Calculated properties

Crystal, Symmetry, Case, Functional, Remark, Result
H diffusion along the coincidence interface of Ir(111) with Ti-terminated TiN(111), -, "matched at 16:13 surface cells, rotated by 13.9°, TiN strained by 0.8% and 0.8%", DFT (PBEsol), the same calculation in r2SCAN missed its lab check; an idealized interface, segregation energy from the energetically most favorable site in bulk iridium (negative if exothermic) -0.76 eV
diamond cubic Si, Fd-3m, "C on Si's site next to interstitial N, net spin 0 μB at charge +1 and 1 μB at charge 0", r2SCAN meta-GGA, such values missed their lab check, "E_rel (q = +1, from the q = 0 geometry) 0.21 eV; Huang–Rhys factor S for relaxation in charge state +1 from the geometry of charge state 0 8.6; effective phonon energy ħΩ in charge state +1, along the +1/0 configuration coordinate 24 meV; E_rel (q = 0, from the q = +1 geometry) 0.16 eV; Huang–Rhys factor S for relaxation in charge state 0 from the geometry of charge state +1 5.3; effective phonon energy ħΩ in charge state 0, along the +1/0 configuration coordinate 30 meV"
palladium at the coincidence-site-lattice interface between copper (111) and tantalum-terminated rock-salt TaN(111), -, "solute coverage 1 atom per 0.72 nm², 13:9 coincidence cell, 13.9° rotation, TaN strained -2.3% and -2.3%", RPBE, "not checked against measurements; an idealized interface, with no sites tried inside the TaN; the partner has distorted", "segregation energy at the most stable site, relative to a substitutional site in bulk Cu (negative = favorable segregation) -0.14 eV"
"In-Ga-Zn oxide (amorphous, 1:4:1 metal atomic ratio)", -, "Zn atom (bonded to 4 O; 2.41 Å from the defect) at interstitial H (charge +1; as a hydroxyl; nearest metals Ga at 2.2 Å, Zn at 2.4 Å, Ga at 2.7 Å, In at 2.8 Å and In at 2.9 Å)", LAK on r2SCAN geometries, such values missed their lab check; a learned potential made the glass, electric quadrupole interaction constant C_Q(⁶⁷Zn) -20.0 MHz
O vacancy near the a-SiO2/monolayer-MoS2 interface, -, "site in the amorphous SiO2 film, 6.5 Å off interface 2, CN = 2 (Si)", HISS, one site in one model; a nearby site is lower; a lower state of another sort isn't counted; includes a wider rearrangement of the stack; not converged with the cell's size; the same calculation in HSE06 missed its lab check, "Hubbard U of the defect level, U_eff, with q = +1 as the middle charge state -3.04 eV"
V_O near the a-La2O3/a-HfO2 interface, -, "5.8 Å into a-La2O3 from interface 2, 4 La neighbors, E_F = E_VBM(a-La2O3), O2 molecule reference", r2SCAN meta-GGA, one site in one model; a lower electronic state wasn't relaxed; includes a wider rearrangement of the stack; not converged with the cell's size; not checked against measurements, E_form(q = 0) 6.39 eV
trimolybdenum silicide, "Pm-3n, #223", "free-standing (111) nanofilm (thickness 0.74 nm), 11 atomic layers, Si-terminated on both sides, T = 300 K, transport along [10-1]", PBEsol on rescaled r2SCAN geometries, not checked against measurements, width-normalized ballistic conductance at ΔE_F = -0.2 eV 3.81 G₀/nm; width-normalized ballistic conductance at ΔE_F = -0.1 eV 2.96 G₀/nm; width-normalized ballistic conductance at ΔE_F = +0.1 eV 2.10 G₀/nm; width-normalized ballistic conductance at ΔE_F = +0.2 eV 2.08 G₀/nm
amorphous In-Zn-O with In:Zn = 1:1, -, "Zn atom (neighbours O at 2.00, 2.02, 2.04 and 2.08 Å; nearest metal Zn at 2.76 Å), defect-free, melt-quenched sample 6", LAK ΔSCF on r2SCAN geometries, not checked against measurements; a learned potential made the glass, "E_B(Zn 2p) − ⟨E_B(Zn 2p, defect-free film)⟩ 0.43 eV"
near-interfacial O_i defect in an a-HfO2/a-SiO2 stack, -, "1.0 Å into the amorphous HfO2 from interface 2, bonded to 2 Hf + 1 O at charge +2, bonded to 2 Hf + 1 Si at charge -2, Fermi level at the VBM of amorphous HfO2, against O2 molecules", HISS, one site in one model; the defect moves or rebonds away from this site; not checked against measurements, E_form(q = 0) 0.45 eV; E_form(q = -1) 3.68 eV
InGaZnO4 in a low-density amorphous state at 5.53 g/cm³, -, "O atom (of a hydroxyl; neighbours In at 2.06 Å (which has 5 O), In at 2.10 Å (6 O); H at 0.988 Å; 0.99 Å from the defect) at interstitial H (charge +1; as a hydroxyl; nearest metals In at 2.6 Å, In at 2.6 Å, Ga at 2.8 Å, Zn at 3.1 Å and In at 3.1 Å)", LAK with a full core hole on r2SCAN geometries, such values missed their lab check; a learned potential made the glass; includes a lasting rearrangement of the glass, shift in the O K-edge absorption threshold with respect to the same atom without the defect 1.38 eV; defect-induced shift of the same atom's O K-edge absorption centroid 1.13 eV
(0001)-oriented wurtzite Al0.67Sc0.33N between short-circuited titanium-terminated TiN(111) electrodes, -, "8 cation planes thick, ordered alloy with zigzag chains of the rarer cation, rock-salt TiN strained to fit the film, abrupt single-domain model, polarized from bottom to top, with one added H atom in the layer of cation plane 4 from the bottom, one per 55 Å², neutral cell", PBEsol on r2SCAN+rVV10 geometries, not checked against measurements; the electrode is strained by up to 5.6%, "uncorrected E_form of the added H (reference H2, 0 K) 1.15 eV"
fourth transition state in the aqueous cleavage of the Si-N bond of SiF3-N(SiH3)2 (a cluster model of silicon nitride) by F⁻, -, "1 further explicit water, etchant at 1 mol/L, associative path; at this point: Si-N breaks", B3LYP-D4/C-PCM, -, r(Si–N_leaving) 2.542 Å; imaginary frequency (absolute value) 85 1/cm
amorphous In-Zn oxide (In:Zn = 5:1), -, "O atom (bonded to 3 In and 1 Zn; 2.79 Å from the defect) at an O vacancy holding two H (charge 0; as two H on metals; the missing O was bonded to 3 In; nearest metals In at 2.0 Å, In at 2.1 Å, In at 2.2 Å, In at 3.3 Å and Zn at 3.3 Å)", LAK on r2SCAN geometries, such values missed their lab check; a learned potential made the glass, C_Q(¹⁷O) 2.72 MHz
cubic scandia, "Ia-3, #206", "Be(i), lowest-energy state along the hop path", r2SCAN meta-GGA, not checked against measurements, "relaxation volume for q = +2, E_F at the VBM 8.4 Å3; defect relaxation volume in charge state +2 at E_F = E_CBM 11.0 Å3"
2H-aluminum nitride, -, "Ga(Al)–B(Al), charge +1, spin 1/2, about C1 symmetry, nucleus: N with 4 Al at 1.87 to 1.90 Å, 2.9 Å from the atom with the most spin, the lower in isotropic coupling's size of 2 such", HSE06 hybrid DFT, -, principal component of A(¹⁴N) with the smallest absolute value 1.40 MHz; intermediate-magnitude principal value of the ¹⁴N hyperfine tensor 1.41 MHz; principal ¹⁴N hyperfine coupling constant of largest magnitude 8.09 MHz; core-polarization contribution to the ¹⁴N isotropic hyperfine coupling constant -2.05 MHz
"hydrogenated amorphous silicon, with 10% H (modelled as H12Si108)", -, "one Xe atom, at one cell's lowest site, centred 2.82 Å from the nearest atom of the undisturbed glass, closest contact Xe to Si 3.05 Å", PBE0-D3(BJ) on r2SCAN+rVV10 geometries, not checked against measurements; a learned potential made the glass, "E_sol (vs. free gas, < 0 if bound) 1.01 eV"
4H-silicon carbide, -, "Ti(Si)–F(C), 4H host, complex of charge +3 spanning the C site (4 Si atoms 1.88–1.90 Å away) and the Si site (4 C atoms 1.88–1.89 Å away)", r2SCAN meta-GGA, such values missed their lab check, "C 1s BE(defective) − BE(pristine), initial state only, single atom, higher-valued of 2 kinds of site at 3.1 Å from the defect centre 1.43 eV; defect-induced change in the 1s binding energy of one carbon atom 3.2 Å from the center of the defect (initial-state model, relative to the perfect crystal) 1.51 eV; defect-induced change in the 1s binding energy of one carbon atom 3.3 Å from the center of the defect (initial-state model, relative to the perfect crystal) 1.64 eV; defect-induced change in the 2p binding energy of one silicon atom 3.3 Å from the center of the defect (initial-state model, relative to the perfect crystal) 1.12 eV; defect-induced change in the 2p binding energy of one silicon atom 3.4 Å from the center of the defect (initial-state model, relative to the perfect crystal) 1.11 eV; defect-induced change in the 1s binding energy of one carbon atom 3.6 Å from the center of the defect (initial-state model, relative to the perfect crystal) 1.42 eV"
hydroxylated (101) face of α-cristobalite SiO2 with 4.9 OH nm⁻² present as single silanols, -, "band of the bend of OH bonded to Hf and Si (mixed with the O-C stretch of CH3 bonded to O; one mode per cell) at the reacting site after the step O-Hf(OMe)3* + H2S → O-Hf(OMe)2(SH)* + MeOH (earlier: Hf(OMe)4 monomer binds at O-H and loses OMe as MeOH), cell area 1.6 nm²", DFT (PBEsol), such values missed their lab check in r2SCAN+rVV10; the product may have lower forms, ω_harm 1137 1/cm
antipolar orthorhombic (Pbca) Hf0.5Zr0.5O2 doped with 12.5 cat.% Ti, -, "epitaxially strained to the (111) plane of the polar phase at 0% biaxial strain, in its own lowest-energy orientation, single Hf14Zr14Ti4O64 SQS", DFT (PBEsol), not checked against measurements, "shortest axis of the pseudocubic unit cell 4.972 Å; second-longest pseudocubic lattice parameter 5.028 Å; max(a_pc, b_pc, c_pc) 5.211 Å"
gas-phase dissociative electron attachment e⁻ + P(iPr)3 → P(iPr)2⁻ + iPr, -, -, B2GP-PLYP-D3(BJ)//ωB97X-D3(BJ), not checked against measurements, "E_th (thermochemical, 0 K) 1.85 eV"
SiH3SiHSiH3 on Ni-terminated δ-Ni2Si(100) (b < a < c setting) with 2.9 PF3 nm⁻² preadsorbed, -, surface cell area 1.05 nm², rev-vdW-DF2, "the layer rearranges into a higher form than its reference, and a lower one may exist; an adsorbate has partly split", total net Bader charge summed over the adsorbate atoms 0.50 e; ΔΦ_ads -0.25 eV; highest adsorbate normal-mode frequency (harmonic approximation) 2206 1/cm
unsupported 5-cation-layer ZrO2 (211) slab cleaved from the antipolar Pbca phase, -, "3 adsorbed HF per face per 91 Å² surface unit cell, indices based on a 10.1 × 5.3 × 5.1 Å unit cell", r2SCAN+rVV10, not checked against measurements, "specific surface energy (mean of both faces, relative to the crystal and free HF at 0 K) 0.36 J m⁻²; energy measured from the monoclinic (P21/c) bulk and a reservoir of free HF at 0 K 124.1 meV per cation; total energy of the corresponding bulk phase relative to the bulk m-phase (P21/c) 21.0 meV per cation; adsorption energy per HF relative to the bare film (negative if favorable) -2.126 eV"
monoclinic gallium(III) oxide, -, "Li(i)–Zn(Ga), charge +1, spin 1/2, on the Ga site with 4 O at a mean 1.84 Å, about C1 symmetry, nucleus: O with 3 Ga at 1.88 to 2.03 Å, 2.31 Å from the atom with the most spin", HSE06 hybrid DFT, -, isotropic ¹⁷O HFCC -67.5 MHz; A_dip(¹⁷O) (A∥ = A_iso + 2A_dip) -54.4 MHz; ¹⁷O quadrupolar coupling constant C_Q -1.12 MHz; η 0.40; integrated spin magnetization in the atom's Voronoi volume 0.324 electrons; s-projected spin magnetization within the atom's PAW sphere 0.010 electrons
"otherwise hydrogen-covered, 2×1-reconstructed (001) surface of silicon", -, "reaction GeCl3* + H* → GeCl2* + HCl(g) (elimination from an adsorbed fragment; the group's Cl leaves with the other site's H) at neighbouring atoms of two dimers in one row (Ge-GeCl3 and Ge-H), 2.36 nm² supercell", rev-vdW-DF2//r2SCAN+rVV10, not checked against measurements; the path's product lies well above the lowest, energy of reaction including desorption of the gaseous product 2.07 eV; ΔE to the adsorbed products (before desorption) 1.86 eV; gaseous product desorption energy 0.20 eV
the gas-phase ligand exchange MoOCl3 + Al(N(CH3)2)3 → MoO(N(CH3)2)Cl2 + Al(N(CH3)2)2Cl, -, -, collision theory for hard spheres 5 Å across, "not checked against measurements; no saddle was found, and the real rate may be far lower; the pair may be trapped as a complex", common logarithm of an upper bound on the second-order rate coefficient in cm³ molecule⁻¹ s⁻¹ at 100 °C in the infinite-pressure limit -9.6; common logarithm of an upper bound on the second-order rate coefficient in cm³ molecule⁻¹ s⁻¹ at 200 °C in the infinite-pressure limit -9.6; common logarithm of an upper bound on the second-order rate coefficient in cm³ molecule⁻¹ s⁻¹ at 300 °C in the infinite-pressure limit -9.5; common logarithm of an upper bound on the second-order rate coefficient in cm³ molecule⁻¹ s⁻¹ at 400 °C in the infinite-pressure limit -9.5
Zn diffusion along the coincidence interface of Cu(111) with bcc Ta(110), -, "14:10 surface cells in registry, relative rotation 10.2°, tantalum strained by 3.1% and -2.7%", RPBE, the same calculation in r2SCAN missed its lab check; an idealized interface, energy of substitutional Zn relative to the lowest-energy Zn configuration there 0.00 eV; energy of the Zn_Cu–V_Cu pair relative to the most stable Zn state there 0.52 eV
the reaction BH3* → BH2* + H* on Ru(10-15) precovered with 1.8 acac per nm², -, "1.69 nm² cell, acac: acetylacetonate", optB88-vdW//rev-vdW-DF2, "the same calculation in rev-vdW-DF2 missed its lab check on clean surfaces' barriers; the barrier may be too high, as the path starts above the reactants' lowest state; any barrier to entering the layer is left out", "E_a,app (from the gas-phase reactant) -2.27 eV"
Co interstitial in a-Hf2Si2O5N2, -, "charge state 0, averaged over cells", PBEsol on r2SCAN geometries, not checked against measurements; a learned potential made the glass; an electronic state is unsure, ΔE‡ for 10 Å migration from the lowest-energy site 2.17 eV
titanium disilicide, "Fddd, #70", "beryllium diffusion by exchange with a vacancy, Si-site substitutional–vacancy pair, vacancy also on the Si site, a shortest and c longest axis", r2SCAN meta-GGA, -, net Bader charge of the Be atom in the transition state 0.83 e; magnetic moment of Be at the transition state 0 Bohr magnetons; relaxation volume at the saddle point 0.3 Å3; minimum Be-Ti distance at the transition state 2.48 Å; minimum Be-Si distance at the transition state 2.50 Å
TiC, Fm-3m, "La migration by the vacancy mechanism, on Ti's site, paired with a vacancy of Ti", r2SCAN meta-GGA, this method missed its lab check; a lower path may be missing, E_a for diffusion at constant c_v 1.59 eV
zincblende gallium arsenide, "F-43m, #216", "H(i)–Va(Ga), charge -2, C3v symmetry, local vibrational mode: the 2nd highest of 2, a bend or wag of H across its bond to As, 2-fold degenerate", r2SCAN meta-GGA, -, "harmonic vibrational wavenumber 529 1/cm; ω_harm (64-site cell, 1 k-point) 537 1/cm; harmonic LVM frequency ω after D-for-H substitution at the defect 383 1/cm"
cubic indium(III) oxide, -, "N(O)–Ga(In), charge +2, spin 1/2, on the In site with 6 O at a mean 2.19 Å, about C1 symmetry, nucleus: O with 1 Ga at 2.05 Å and 3 In at 2.16 to 2.20 Å, 2.92 Å from the atom with the most spin", HSE06 hybrid DFT, -, ¹⁷O HFC principal value A_ii (lowest in magnitude) -4.53 MHz; intermediate-magnitude principal value of the ¹⁷O hyperfine tensor -4.60 MHz; largest-magnitude principal value of the ¹⁷O hyperfine tensor -14.6 MHz; core correction A_1c to the ¹⁷O Fermi-contact hyperfine coupling 2.54 MHz